Simulation summary

Q: What does HISS give for YAuS2 [P2/m]?
A: The calculated lowest direct bandgap is 2.265 eV.

Task: estimate the DFT (PBEsol) result for CaZn2O3 [P63mc].
Answer: lowest zone-center optical phonon frequency (negative if imaginary) 23.98 cm⁻¹

Task: estimate the DFT (PBEsol) result for Y2Co4SiGeAs2 [Amm2].
Answer: atomic volume 15 Å³ per atom

Task: estimate the r2SCAN+SOC result for Cu5AgSi [P4/mmm].
Answer: density of states within about 0.2 eV of the Fermi energy 0.303 states/eV per atom